Calculated properties

Crystal & Space group & Functional & Bulk modulus [GPa] \\
\hline
Rb2LaInTe4 & P2/m & DFT (PBEsol) & 27 \\
In2AgNi2 & P3m1 & DFT (PBEsol) & 117 \\
Al2NiS4 & C2/m & DFT (r2SCAN) & 87 \\
CuAg2SbS4 & I-42m & PET-MAD-S 1.6 (machine-learned potential) & 60 \\
Sn4Cu2Au & C2/m & DFT (PBEsol) & 83 \\
Ni3Sb & I4/mmm & DFT (r2SCAN) & 188 \\
ordered W0.5Mo0.5Ru & P4/mmm & DFT (r2SCAN) & 312 \\
ordered AlTe0.5Se0.5 & P-6m2 & PET-OMat-S+D3(BJ) (machine-learned potential) & 28 \\
Ca2CdAsSb & Cmc21 & PET-OMat-S (machine-learned potential) & 37 \\
Co2InGe & Fm-3m & DFT (PBEsol) & 162 \\
Mn2WV2 & R-3m & PET-OMat-S (machine-learned potential) & 197 \\
AgUSb2 & P4/nmm & PET-OMat-S (machine-learned potential) & 70 \\
CuYC & P4_2/mmc & PET-OMat-S (machine-learned potential) & 118 \\
Cu3Pt5 & P4/mmm & DFT (PBEsol) & 241 \\
GaTi5 & Cmmm & DFT (r2SCAN) & 118 \\
CdMg3O4 & R-3m & SevenNet-l3i5 (machine-learned potential) & 146 \\
ordered Ta0.125Nb0.875 & I4/mmm & hybrid DFT (HSE06) & 185 \\
LiAgGa2Se4 & I-4 & hybrid DFT (HSE06) & 46 \\
K4Na2AsBi & P-6m2 & DFT (PBEsol) & 15 \\
CuLi2PS4 & I-42m & MACE-MPA-0 (machine-learned potential) & 40 \\
Pd3Mo & P6_3/mmc & EAM (force field) & 152 \\
Mo2Ti & Fd-3m & EAM (force field) & 161 \\
Cr3Ge5Se2Te6 & Cm & PET-OMat-S (machine-learned potential) & 40 \\
Ga2Rh4CrCd & P4/mmm & DFT (r2SCAN) & 195 \\